Computed values

crystal	symmetry	system	functional	remark	result
trigonal Sc2PtGa3	P3m1	-	DFT (PBEsol)	-	B_0 98 GPa
Mg3Zn2Se5	C2/m	-	DFT (r2SCAN)	-	density ρ 5.012 g cm⁻³; average nearest-neighbour interatomic distance 2.681 angstrom; lattice parameter a 12.69 angstrom; lattice constant b 3.827 angstrom; unit-cell edge length c 9.375 angstrom; β (conventional cell) 119.4 degrees
monoclinic Tl2Li3I5	C2/m	-	DFT (r2SCAN)	-	conduction-band effective mass 0.58 m₀
rhombohedral Y2B	R-3m	-	DFT (PBEsol)	-	formation energy per atom 0.05 eV atom⁻¹
triclinic Hf2Se4IBr3	P1	-	r2SCAN+D3(BJ)-ATM	-	volume per atom 28.9 Å^3/atom
tetragonal BaRuAs	P4/nmm	-	DFT (r2SCAN)	-	formation energy per atom -0.78 eV atom⁻¹
tetragonal Co2TaSi2	I4/mmm	-	DFT (r2SCAN)	-	DOS within ~0.2 eV of E_F 0.412 states/eV per atom
orthorhombic GaAl2P3	C222	-	PET-OMAD-S (machine-learned potential)	-	θ_D from the mean sound velocity 466.1 K
cubic TiPdNiSn	F-43m	-	AM05	-	formation energy per atom -0.53 eV atom⁻¹
Cs2TiTeO6	Fm-3m	-	mBEEF	-	conduction-band effective mass 0.45 m₀
trigonal PbGeSi4	P3m1	-	PET-OMAD-S (machine-learned potential)	-	isotropic shear modulus μ (Hill approximation) 29.19 GPa; Young's modulus E in the Hill approximation 76.28 GPa; c11 108.8 GPa; c12 44.35 GPa; c13 40.69 GPa; c33 123.1 GPa
rhombohedral InZn3GaSe6	R3m	-	DFT (LDA)	-	calculated band gap E_g 0.00 eV
cubic MgHfPtZn	F-43m	P = 15 GPa	hybrid DFT (HSE06)	-	lowest optical-branch frequency at the BZ center (negative for an imaginary mode) 121.3 cm-1
GeNbSi2C3Sn	Cm	-	DFT (PBEsol)	-	formation energy per atom 0.37 eV atom⁻¹
trigonal Na2ThAs2	P-3m1	-	DFT (PBEsol)	-	c33 58.05 GPa; c44 27.71 GPa; Poisson's ratio (Voigt–Reuss–Hill average) 0.245; v_L (polycrystal) 3.892 km s⁻¹; S-wave velocity of the polycrystalline material 2.262 km s⁻¹; θ_D from the mean sound velocity 252.6 K
triclinic CdAl2SeTe3	P1	ε_[010] = +1.5%, uniaxial	DFT (PBEsol)	without LO-TO splitting	highest Γ-point phonon frequency 343 cm-1